Calculated properties

Pb$_2$Zn$_3$S$_2$Te$_3$ (R3m, #160); PBEsol; electron effective mass: 0.49 m_e